Computed values

Formula  Symmetry  System  Method  Remark  Magnetic moment [μB per atom]
Co2Fe3 (001) surface  I4/mmm  14.1 Å thin film  LDA  -  2.3
VNbN2 (100) surface  Imm2  5.7 Å thin film  PBEsol  -  0.2
VOBr2  Immm  isolated sheet, 3L  rVV10  -  0.2
Ti2WO6  -  (10-10)-cut slab, with a thickness of about 13 Å, orientation given in the ordered crystal's own axes  LDA+U  -  0.0
PtCoNi6  P-6m2  -  WC  -  0.7
Co8V5 (10-11) surface  R-3m  11.8 Å thin film  PBEsol  doubtful  0.2
Ni2CoV2Si4  P3m1  -  r²SCAN  -  0.2
Ga2Fe2S5  P-3m1  -  LDA  not the ground state  0.8
Rh  -  (001)-cut slab, thickness of about 9 Å, with substitution of the outermost Rh by Ni  LDA  -  0.3
Ni2PdCo (11-20) surface  R3m  6.4 Å thin film  r²SCAN  -  1.0
MnSe2O5 (001) surface  C2/c  7.6 Å thin film  HISS  -  0.6
RuGdSi (100) surface  P4/nmm  4.2 Å thin film  PBEsol  -  2.4
PtNi8  I4/mmm  (100) surface, 3.7 Å film  HSEsol  doubtful: the cells may be in different spin or electronic states, so their differences needn't come from the stated change  0.9
MoBr2Cl2  C2/m  -  TASK  -  0.2
Bi2Mn2Ba  I4/mmm  -  HSE12  not the ground state  1.9
CeKSe4  P4/nbm  -  PBEsol  -  0.2
Ru3Ir3Co  R3m  (11-20) surface, 5.3 Å film  r²SCAN  doubtful  0.2
MgNbCo2  Fm-3m  (110) surface, 6.3 Å film  LDA  -  0.0
V2HfO6 (110) surface  C2/m  12.9 Å thin film  r²SCAN+D3(BJ)  -  0.2
AgCoZr4 (110) surface  P4/mmm  4.5 Å thin film  PBEsol  -  0.0
MnLiKCl6 (11-20) surface  P312  12.5 Å thin film  r²SCAN  -  0.3
Fe3Cr5  Cmmm  -  TASK  -  0.9
MnLiRb2H6  P-3m1  -  r²SCAN  -  0.2
Ni4CoRh4 (110) surface  I4/mmm  10.8 Å thin film  LDA  -  0.6